Calculated properties

1. aluminum arsenate (space group I-4, no. 82): G0W0 from r2SCAN, with spin-orbit coupling where it matters, at 300 K density-of-states mass of the holes by G0W0 31.95 mₑ
2. Co2 Ge1 V1 (space group Fm-3m, no. 225): GGA-PBEsol mean spin polarisation of a current that phonons alone scatter 68 %, largest spin polarisation along any direction of a current that phonons alone scatter 68 %, size of the mean spin polarisation of a current that phonons alone scatter 68 %, phonon-limited resistivity at 300 K along the best direction 98.66 μΩ cm
3. Ge1 Mn1 Na2 O4 (space group Pc, no. 7): r²SCAN formation energy -1.95 eV per atom
4. LiBi (space group P4/mmm), (110) surface: r2SCAN+rVV10 work function 3.90 eV
5. In2 Mo1 O6 (space group P42/mnm, no. 136): HSE lattice thermal conductivity in its best direction at 300 K by the Boltzmann equation in HSE06 5.98 W/(m K)
6. TiS3 (space group P21/m): r2SCAN+D4 shear modulus 26 GPa, Young's modulus 64 GPa
7. Ge1 La2 Pt1 (space group Amm2, no. 38): r²SCAN volume 26.5 Å³ per atom
8. Hf1 N4 Zr2 (space group Cmcm, no. 63): r²SCAN calculated Kane energy of the transition across the least direct gap 0.00 eV
9. CuIn5S8 thiospinel: DD-RSH-CAM with spin-orbit coupling calculated excess of the least direct gap over the band gap by DD-RSH-CAM 0.08 eV
10. Ag1 Sb2 Tb1 (space group P4/nmm, no. 129): r²SCAN density 8.62 g/cm³, energy above competing phases -21 meV/atom, states at Fermi level 0.27 per eV per atom
11. La1 Ni2 Sc1 Si2 (space group P-3m1, no. 164): r²SCAN volume 17.6 Å³ per atom
12. Re1 Rh1 Ti2 (space group Fm-3m, no. 225): Ziman's formula (on r2SCAN's electron-phonon coupling, with PBEsol's spin-orbit correction) rise of the phonon-limited resistivity with temperature at 300 K in r2SCAN, with any correction for spin-orbit coupling 0.394 % per K
13. As4 Cd1 Ga4 S1 (space group R3m, no. 160), temperature: 300, mass of: Cd, mass: 69.2: Boltzmann equation in r2SCAN+rVV10, with Cd's mass set to 69.2 share of the lattice thermal conductivity that is tunnelling between modes at 300 K by the Boltzmann equation in r2SCAN, with one element's mass changed 0.72 %, share of the heat-carrying phonons' scattering that is by four-phonon collisions at 300 K by the Boltzmann equation in r2SCAN, with one element's mass changed 14.1 %, free path beyond which half of the heat is carried at 300 K by the Boltzmann equation in r2SCAN, with one element's mass changed 137.4 nm, lattice thermal conductivity along a at 300 K by the Boltzmann equation in r2SCAN, with one element's mass changed 22.44 W/(m K), lattice thermal conductivity along b at 300 K by the Boltzmann equation in r2SCAN, with one element's mass changed 22.44 W/(m K), lattice thermal conductivity along c at 300 K by the Boltzmann equation in r2SCAN, with one element's mass changed 13.01 W/(m K)
14. NaGe2N3 (space group Cmc21): r²SCAN electronic permittivity 4.67, lowest optical vibration at Γ 156 cm⁻¹, highest vibration at Γ, with the longitudinal shift 996 cm⁻¹, mean frequency of the polar vibrations 391 cm⁻¹
15. Rb1 Sc1 Te4 (space group P4/nbm, no. 125): r2SCANh formation energy -0.99 eV per atom
16. B2 Mo1 Nb1 (space group Amm2, no. 38), spin-orbit: if heavy: isotropic Eliashberg theory in r2SCAN superconducting temperature by isotropic Eliashberg theory in r2SCAN, with any correction for spin-orbit coupling 3.4 K